{"compound": "free pair of neutral helium and niobium atoms", "system": "lowest electronic state found, head-on collision, by centre-of-mass energy", "method": "scalar-relativistic ωB97M-V", "remark": "not checked against measurements", "distance of closest approach at 1 eV [Å]": 1.612, "distance of closest approach at 3 eV [Å]": 1.406, "distance of closest approach at 10 eV [Å]": 1.156, "distance of closest approach at 30 eV [Å]": 0.903, "distance of closest approach at 100 eV [Å]": 0.639, "distance of closest approach at 300 eV [Å]": 0.4422}
{"compound": "an isolated pair of neutral Mn and Ir atoms", "system": "lowest electronic state found, head-on collision, by centre-of-mass energy", "method": "scalar-relativistic LDA", "remark": "not checked against measurements; lacks spin-orbit coupling, which matters here", "distance of closest approach at 1 eV [Å]": 1.581, "distance of closest approach at 3 eV [Å]": 1.530, "distance of closest approach at 10 eV [Å]": 1.416, "distance of closest approach at 30 eV [Å]": 1.261, "distance of closest approach at 100 eV [Å]": 1.053}
{"compound": "free pair of neutral gallium and rhenium atoms", "system": "lowest electronic state found, head-on collision, by centre-of-mass energy", "method": "scalar-relativistic PBE0", "remark": "not checked against measurements", "distance of closest approach at 300 eV [Å]": 0.883, "distance of closest approach at 1000 eV [Å]": 0.661, "distance of closest approach at 3000 eV [Å]": 0.4871}
{"compound": "free pair of neutral rubidium and lead atoms", "system": "lowest electronic state found, head-on collision, by centre-of-mass energy", "method": "scalar-relativistic PBE0", "remark": "not checked against measurements; lacks spin-orbit coupling, which matters here", "distance of closest approach at 1 eV [Å]": 2.461, "distance of closest approach at 3 eV [Å]": 2.248, "distance of closest approach at 10 eV [Å]": 1.910, "distance of closest approach at 30 eV [Å]": 1.591, "distance of closest approach at 100 eV [Å]": 1.255}
{"compound": "an isolated pair of neutral Mn and Sr atoms", "system": "lowest electronic state found, head-on collision, by centre-of-mass energy", "method": "scalar-relativistic PBE0", "remark": "not checked against measurements", "distance of closest approach at 1 eV [Å]": 2.508, "distance of closest approach at 3 eV [Å]": 1.948, "distance of closest approach at 10 eV [Å]": 1.564, "distance of closest approach at 30 eV [Å]": 1.296, "distance of closest approach at 100 eV [Å]": 1.027, "distance of closest approach at 300 eV [Å]": 0.804}
{"compound": "free pair of neutral hafnium and tungsten atoms", "system": "lowest electronic state found, head-on collision, by centre-of-mass energy", "method": "scalar-relativistic PBE0", "remark": "not checked against measurements; lacks spin-orbit coupling, which matters here", "distance of closest approach at 1 eV [Å]": 1.813, "distance of closest approach at 3 eV [Å]": 1.740, "distance of closest approach at 10 eV [Å]": 1.594, "distance of closest approach at 30 eV [Å]": 1.411, "distance of closest approach at 100 eV [Å]": 1.183}
{"compound": "an isolated pair of neutral Ne and Os atoms", "system": "lowest electronic state found, head-on collision, by centre-of-mass energy", "method": "scalar-relativistic CCSD(T)", "remark": "not checked against measurements; lacks spin-orbit coupling, which matters here", "distance of closest approach at 1 eV [Å]": 2.132, "distance of closest approach at 3 eV [Å]": 1.798, "distance of closest approach at 10 eV [Å]": 1.480, "distance of closest approach at 30 eV [Å]": 1.221, "distance of closest approach at 100 eV [Å]": 0.955}
{"compound": "free pair of neutral niobium and ruthenium atoms", "system": "lowest electronic state found, head-on collision, by centre-of-mass energy", "method": "scalar-relativistic CCSD(T)", "remark": "not checked against measurements", "distance of closest approach at 1000 eV [Å]": 0.675, "distance of closest approach at 3000 eV [Å]": 0.4782}
{"compound": "an isolated pair of neutral Pt and Au atoms", "system": "lowest electronic state found, head-on collision, by centre-of-mass energy", "method": "scalar-relativistic r2SCAN", "remark": "not checked against measurements", "distance of closest approach at 300 eV [Å]": 1.029, "distance of closest approach at 1000 eV [Å]": 0.787, "distance of closest approach at 3000 eV [Å]": 0.594}
{"compound": "free pair of neutral iron and tantalum atoms", "system": "lowest electronic state found, head-on collision, by centre-of-mass energy", "method": "scalar-relativistic r2SCAN", "remark": "not checked against measurements", "distance of closest approach at 300 eV [Å]": 0.836, "distance of closest approach at 1000 eV [Å]": 0.635, "distance of closest approach at 3000 eV [Å]": 0.4605}
{"compound": "free pair of neutral argon and yttrium atoms", "system": "lowest electronic state found, head-on collision, by centre-of-mass energy", "method": "scalar-relativistic PBE0", "remark": "not checked against measurements", "distance of closest approach at 1 eV [Å]": 2.376, "distance of closest approach at 3 eV [Å]": 2.062, "distance of closest approach at 10 eV [Å]": 1.726, "distance of closest approach at 30 eV [Å]": 1.415, "distance of closest approach at 100 eV [Å]": 1.081, "distance of closest approach at 300 eV [Å]": 0.809}
{"compound": "free pair of neutral zinc and gold atoms", "system": "lowest electronic state found, head-on collision, by centre-of-mass energy", "method": "scalar-relativistic Hartree-Fock", "remark": "not checked against measurements", "distance of closest approach at 1000 eV [Å]": 0.667, "distance of closest approach at 3000 eV [Å]": 0.4926}
{"compound": "an isolated pair of neutral Ar and Ag atoms", "system": "lowest electronic state found, head-on collision, by centre-of-mass energy", "method": "scalar-relativistic MP2", "remark": "not checked against measurements", "distance of closest approach at 1000 eV [Å]": 0.578, "distance of closest approach at 3000 eV [Å]": 0.3925}
{"compound": "free pair of neutral selenium and rhenium atoms", "system": "lowest electronic state found, head-on collision, by centre-of-mass energy", "method": "scalar-relativistic LDA", "remark": "not checked against measurements; lacks spin-orbit coupling, which matters here", "distance of closest approach at 1 eV [Å]": 1.725, "distance of closest approach at 3 eV [Å]": 1.675, "distance of closest approach at 10 eV [Å]": 1.557, "distance of closest approach at 30 eV [Å]": 1.385, "distance of closest approach at 100 eV [Å]": 1.142, "distance of closest approach at 300 eV [Å]": 0.909}
{"compound": "free pair of neutral germanium and hafnium atoms", "system": "lowest electronic state found, head-on collision, by centre-of-mass energy", "method": "scalar-relativistic LDA", "remark": "not checked against measurements", "distance of closest approach at 300 eV [Å]": 0.883, "distance of closest approach at 1000 eV [Å]": 0.660, "distance of closest approach at 3000 eV [Å]": 0.4849}
{"compound": "free pair of neutral oxygen and niobium atoms", "system": "lowest electronic state found, head-on collision, by centre-of-mass energy", "method": "scalar-relativistic ωB97M-V", "remark": "not checked against measurements", "distance of closest approach at 1000 eV [Å]": 0.4348, "distance of closest approach at 3000 eV [Å]": 0.2836}